OH-terminated α-cristobalite SiO2(101) with 4.9 OH nm⁻² as single silanols, reaction O-Si(OH)(OEt)2* + H2O → O-Si(OH)2(OEt)* + EtOH (co-reactant's ligand exchange; following O-H* + Si(OEt)4 → O-Si(OEt)3* + EtOH and then O-Si(OEt)3* + H2O → O-Si(OH)(OEt)2* + EtOH; the grafted Si is bonded to one O of the surface), 1.63 nm² cell / transition-state theory on HSE06-D3(BJ)//r2SCAN+rVV10 with a CCSD(T) cluster correction (remark: r2SCAN+rVV10 missed its lab check on barriers; a higher saddle may lie on the way) / log10 of the number of barrier crossings per second per free site from the gas at 1 Torr and 100 °C -8.1 / log10 of the number of barrier crossings per second per free site from the gas at 1 Torr and 200 °C -6.2 / log10 of the number of barrier crossings per second per free site from the gas at 1 Torr and 300 °C -5.0 / log10 of the number of barrier crossings per second per free site from the gas at 1 Torr and 400 °C -4.1 / log10 of the rate constant (s⁻¹) for reaction from the adsorbed state at 100 °C -6.2 / log10 of the rate constant (s⁻¹) for reaction from the adsorbed state at 200 °C -2.4
H-Si(100) surface (2×1, 1 H on each dimer atom), etch step (*Si)2(*SiH)Si• + CHF3(g) → (*Si)2(*SiH)SiF + CHF2(g) (the dangling bond taking F from CHF3), 1.18 nm² cell / transition-state theory on HSE06-D3(BJ)//r2SCAN+rVV10 with a ωB97M-V cluster correction (remark: r2SCAN+rVV10 missed its lab check on barriers; semilocal DFT tends to lower or remove radicals' barriers) / decadic logarithm of the barrier-crossing frequency per vacant site in s⁻¹ from the gas at 1 Torr and 25 °C -20.3 / decadic logarithm of the barrier-crossing frequency per vacant site in s⁻¹ from the gas at 1 Torr and 250 °C -10.3 / decadic logarithm of the barrier-crossing frequency per vacant site in s⁻¹ from the gas at 1 Torr and 600 °C -4.7 / log10 of the rate constant in s⁻¹ for reaction from the adsorbed state at 25 °C -11.8 / log10 of the rate constant in s⁻¹ for reaction from the adsorbed state at 250 °C -1.1
H-precovered 4H-SiC(0001) surface with bilayer steps, bare only where the reaction needs open sites, reaction H(g) + NH2* → NH* + H2(g) (abstraction by a radical) at a surface C atom at a step's edge, a neighbouring C bears H, 2.62 nm² cell / transition-state theory on ωB97M-V//r2SCAN+rVV10 with a CCSD(T) cluster correction (remark: r2SCAN+rVV10 missed its lab check on barriers) / log10 of the number of barrier crossings per second per free site from the gas at 1 Torr, 1100 °C 4.2 / log10 of the number of barrier crossings per second per free site from the gas at 1 Torr, 1350 °C 4.4 / log10 of the number of barrier crossings per second per free site from the gas at 1 Torr, 1600 °C 4.5
Si0.5Ge0.5(100)-(2×1), with one H on each dimer atom, etch step (*Ge)(*Si)(*SiH)GeH + HCl(g) → (*Ge)(*Si)GeHCl + *SiH2 (HCl breaking the Ge-Si dimer bond), at the Ge that starts bonded to H at 1.54, Si at 2.40, Si at 2.46 and Ge at 2.44 Å, whose 2.46 Å bond breaks, 1.22 nm² cell / transition-state theory on r2SCAN+rVV10 (remark: this method missed its lab check on barriers; a lower path may exist; one random arrangement of the alloy) / decadic logarithm of the barrier-crossing frequency per vacant site in s⁻¹ from the gas at 1 Torr and 25 °C -17.5 / decadic logarithm of the barrier-crossing frequency per vacant site in s⁻¹ from the gas at 1 Torr and 250 °C -8.6 / decadic logarithm of the barrier-crossing frequency per vacant site in s⁻¹ from the gas at 1 Torr and 600 °C -3.7 / log10 of the rate constant in s⁻¹ for reaction from the adsorbed state at 25 °C -11.6 / log10 of the rate constant in s⁻¹ for reaction from the adsorbed state at 250 °C -1.5
β-Si3N4(0001) with NH2 at 6.0 × 10¹⁴ cm⁻² and NH at 6.0 × 10¹⁴ cm⁻², reaction N-AlMe(OiPr)* + N2H4 → N-Al(OiPr)(NHNH2)* + CH4 (co-reactant's ligand exchange; following N-H* + AlMe2(OiPr) → N-AlMe(OiPr)* + CH4; the grafted Al is bonded to one N and two NH2 of the surface), 1.50 nm² cell / transition-state theory on RPBE//r2SCAN+rVV10 (remark: r2SCAN+rVV10 missed its lab check on barriers; a lower path may exist) / log10 of the number of barrier crossings per second per free site from the gas at 1 Torr and 100 °C -7.4 / log10 of the number of barrier crossings per second per free site from the gas at 1 Torr and 200 °C -5.2 / log10 of the number of barrier crossings per second per free site from the gas at 1 Torr and 300 °C -3.7 / log10 of the number of barrier crossings per second per free site from the gas at 1 Torr and 400 °C -2.6
clean InN(10-10), reaction N2H4(g) → NH2* + NH2* (dissociative adsorption; NH2 goes to the N atom and NH2 to the In atom) at two top atoms that face each other across a trough (bare In and bare N), 1.61 nm² cell / transition-state theory on HSE06-D3(BJ)//r2SCAN+rVV10 (remark: r2SCAN+rVV10 missed its lab check on barriers; a barrierless path may exist) / log10 of the number of barrier crossings per second per free site from the gas at 1 Torr, 550 °C -1.0 / log10 of the number of barrier crossings per second per free site from the gas at 1 Torr, 700 °C -0.4 / log10 of the rate constant in s⁻¹ from the adsorbed state at 400 °C -2.7 / log10 of the rate constant in s⁻¹ from the adsorbed state at 550 °C 0.5 / log10 of the rate constant in s⁻¹ from the adsorbed state at 700 °C 2.7
otherwise H-passivated Ge(001)-2×1 surface, reaction SiCl4(g) → SiCl3* + Cl* (dissociative adsorption; SiCl3 goes to the Ge atom and Cl to the Sn atom) at neighbouring atoms of two dimers in one row (bare Ge and bare Sn), 2.56 nm² cell / transition-state theory on r2SCAN+rVV10 (remark: this method missed its lab check on barriers; a lower path may exist) / log10 of the number of barrier crossings per second per free site from the gas at 1 Torr, 300 °C 0.2 / log10 of the number of barrier crossings per second per free site from the gas at 1 Torr, 400 °C 0.4 / log10 of the number of barrier crossings per second per free site from the gas at 1 Torr, 500 °C 0.6 / log10 of the rate constant in s⁻¹ from the adsorbed state at 300 °C 7.6 / log10 of the rate constant in s⁻¹ from the adsorbed state at 400 °C 8.2 / log10 of the rate constant in s⁻¹ from the adsorbed state at 500 °C 8.7
hydroxylated monoclinic HfO2(-111), with 2.3 terminal OH and 2.3 bridging OH per nm², reaction O-H* + SiBr4 → O-SiBr3* + HBr (first ligand exchange), 1.31 nm² cell / transition-state theory on RPBE//r2SCAN+rVV10 (remark: r2SCAN+rVV10 missed its lab check on barriers; a higher saddle may lie on the way; a lower path may exist) / log10 of the number of barrier crossings per second per free site from the gas at 1 Torr and 300 °C -14.1 / log10 of the number of barrier crossings per second per free site from the gas at 1 Torr and 400 °C -11.9
clean (110) surface of InP, etch step CF3I(g) → CF3 (on 1 In) + I (on 1 P) (CF3I breaking its C-I bond), 1.47 nm² cell / transition-state theory on HSE06-D3(BJ)//r2SCAN+rVV10 (remark: not checked against measurements) / common logarithm of the reaction frequency per free site in s⁻¹ at 250 °C, gas supplied at 1 Torr -1.8 / common logarithm of the reaction frequency per free site in s⁻¹ at 600 °C, gas supplied at 1 Torr -0.2 / log10 of the rate constant (s⁻¹) from the adsorbed state at 25 °C -4.9 / log10 of the rate constant (s⁻¹) from the adsorbed state at 250 °C 2.6 / log10 of the rate constant (s⁻¹) from the adsorbed state at 600 °C 6.6
(2×1) phase of H-covered Ge(001), reaction GaCH3(g) + H* → GaH(CH3)* (insertion in a surface bond) at a surface Ge atom, 2.56 nm² cell / transition-state theory on HSE06-D3(BJ)//r2SCAN+rVV10 (remark: not checked against measurements; a lower path may exist) / log10 of the number of barrier crossings per second per free site from the gas at 1 Torr, 300 °C 1.1 / log10 of the number of barrier crossings per second per free site from the gas at 1 Torr, 400 °C 1.4 / log10 of the number of barrier crossings per second per free site from the gas at 1 Torr, 500 °C 1.6 / log10 of the rate constant in s⁻¹ from the adsorbed state at 300 °C 5.2 / log10 of the rate constant in s⁻¹ from the adsorbed state at 400 °C 6.2 / log10 of the rate constant in s⁻¹ from the adsorbed state at 500 °C 7.0
β-ZrF4(100) with one ZrF4 adunit, ligand transfer F* + HI → I* + HF, which hands I to the added Zr atom (originally bonded to 6 F), 1.54 nm² cell / transition-state theory on ωB97M-V//r2SCAN+rVV10 (remark: r2SCAN+rVV10 missed its lab check on barriers; the products lie above the transition state) / common logarithm of the reaction frequency per free site in s⁻¹ at 150 °C, gas supplied at 1 Torr -0.5 / common logarithm of the reaction frequency per free site in s⁻¹ at 250 °C, gas supplied at 1 Torr 0.0 / common logarithm of the reaction frequency per free site in s⁻¹ at 350 °C, gas supplied at 1 Torr 0.3 / log10 of the rate constant (s⁻¹) from the adsorbed state at 150 °C 6.7 / log10 of the rate constant (s⁻¹) from the adsorbed state at 250 °C 7.7 / log10 of the rate constant (s⁻¹) from the adsorbed state at 350 °C 8.4
clean (110)-oriented AlAs surface, reaction Sb(CH3)3(g) → Sb(CH3)2* + CH3* (dissociative adsorption; Sb(CH3)2 goes to the As atom and CH3 to the Al atom) at two bonded surface atoms (bare Al and bare As), 1.36 nm² cell / transition-state theory on r2SCAN+rVV10 (remark: this method missed its lab check on barriers; a higher saddle may lie on the way) / log10 of the number of barrier crossings per second per free site from the gas at 1 Torr and 400 °C -1.6 / log10 of the number of barrier crossings per second per free site from the gas at 1 Torr and 550 °C -1.1 / log10 of the number of barrier crossings per second per free site from the gas at 1 Torr and 700 °C -0.6 / log10 of the rate constant (s⁻¹) for reaction from the adsorbed state at 400 °C 1.7 / log10 of the rate constant (s⁻¹) for reaction from the adsorbed state at 550 °C 3.8 / log10 of the rate constant (s⁻¹) for reaction from the adsorbed state at 700 °C 5.2
Au(111) clean surface, reaction CoCp(CO)2 → Co(C5H5)(CO)* + CO* (dissociative adsorption), 1.16 nm² cell / transition-state theory on r2SCAN+rVV10 (remark: this method missed its lab check on barriers) / log10 of the number of barrier crossings per second per free site from the gas at 1 Torr, 300 °C 4.4 / log10 of the number of barrier crossings per second per free site from the gas at 1 Torr, 400 °C 3.9 / log10 of the rate constant in s⁻¹ from the adsorbed state at 100 °C 4.8 / log10 of the rate constant in s⁻¹ from the adsorbed state at 200 °C 6.6 / log10 of the rate constant in s⁻¹ from the adsorbed state at 300 °C 7.8 / log10 of the rate constant in s⁻¹ from the adsorbed state at 400 °C 8.6
α-phase Al2O3(0001) surface after hydroxylation, with an areal density of bridging OH of 15.3 nm⁻², reaction O-AlBr2* + H2O → O-AlBr(OH)* + HBr (co-reactant's ligand exchange; following O-H* + AlBr3 → O-AlBr2* + HBr; the grafted Al is bonded to one O and two OH of the surface), 1.37 nm² cell / transition-state theory on rev-vdW-DF2//r2SCAN+rVV10 (remark: r2SCAN+rVV10 missed its lab check on barriers; a lower path may exist; the products lie above the transition state; the saddle may be that of another motion) / log10 of the number of barrier crossings per second per free site from the gas at 1 Torr, 300 °C 4.8 / log10 of the number of barrier crossings per second per free site from the gas at 1 Torr, 400 °C 4.6 / log10 of the rate constant in s⁻¹ from the adsorbed state at 100 °C 8.0 / log10 of the rate constant in s⁻¹ from the adsorbed state at 200 °C 9.2 / log10 of the rate constant in s⁻¹ from the adsorbed state at 300 °C 10.0 / log10 of the rate constant in s⁻¹ from the adsorbed state at 400 °C 10.6
diamond(110) covered with H, reaction H(g) + H* → H2(g) (abstraction by a radical) at a surface C atom, 1.07 nm² cell / transition-state theory on ωB97M-V//r2SCAN+rVV10 (remark: r2SCAN+rVV10 missed its lab check on barriers) / log10 of the number of barrier crossings per second per free site from the gas at 1 Torr, 700 °C 4.4 / log10 of the number of barrier crossings per second per free site from the gas at 1 Torr, 900 °C 4.6 / log10 of the number of barrier crossings per second per free site from the gas at 1 Torr, 1100 °C 4.7